Calculated properties

Within PBEsol, Na2F (P-3m1) is found to have an electronic density of states near the Fermi level (within about 0.2 eV) of 0.160 states/eV per atom, a mean Fermi velocity ⟨v_F⟩ of 8.179 10⁵ m/s, a Drude ħω_p (rms average over x, y and z) of 3.838 eV, an in-plane Drude plasma frequency of 4.659 eV, a bare c-axis plasma frequency ω_p,c of 0.880 eV and a ρ × λ (directional average) of 28.19 10⁻¹⁶ Ω m².

Within WC, B1 LaS ((001)-plane biaxial strain: -2%) is found to have an electronic density of states near the Fermi level (within about 0.2 eV) of 0.532 states/eV per atom and a mean Fermi velocity ⟨v_F⟩ of 7.274 10⁵ m/s.